Computed values

TASK gives an O vacancy with added 2 H near the interface of amorphous SiO2 on amorphous InGaZnO4 (model 2) (0.5 Å from interface 1 on the amorphous InGaZnO4 side) (remark: one site in one model; shallow levels aren't counted; the passivant doesn't stay bonded at the defect; a nearby site is lower; a lower state of another sort isn't counted; includes a wider rearrangement of the stack) a stable charge with the Fermi level at the VBM of amorphous InGaZnO4 of 4 e and a stable charge with the Fermi level at the CBM of amorphous InGaZnO4 of 0.00 e.
TASK gives complex of one oxygen vacancy and 2 hydrogen atoms near the a-Al2O3/a-InGaZnO4 interface (5.1 Å from interface 2 on the amorphous Al2O3 side) (remark: one site in one model; shallow levels aren't counted; the passivant doesn't stay bonded at the defect; includes a wider rearrangement of the stack) a stable charge with the Fermi level at the VBM of amorphous InGaZnO4 of 4 e and a stable charge with the Fermi level at the CBM of amorphous InGaZnO4 of 2 e.
TASK predicts that oxygen vacancy near the a-HfO2/a-InGaZnO4 interface (z = 2.7 Å into a-InGaZnO4 (z = 0 at interface 1), bonding neighbors: 1 Ga, 1 In, 1 Zn) (remark: one site in one model; shallow levels aren't counted; a lower structure may be missing) has a stable charge with the Fermi level at the VBM of amorphous InGaZnO4 of 2 e and a stable charge with the Fermi level at the CBM of amorphous InGaZnO4 of 0.00 e.